Pb2SbTaO6 (Amm2) by r²SCAN → hole mass (harmonic mean over directions) 0.502 m_e